DFT results

HSE06 hybrid DFT gives delta-SnAu a ΘD (elastic) of 164.4 K.